Simulation summary

| formula | space group | case | functional | volume [Å³ per atom] |
|---|---|---|---|---|
| Sr2HfRuO6 | C2/m | -0.5% biaxial strain in the (100) plane | GGA-PBEsol | 12.6 |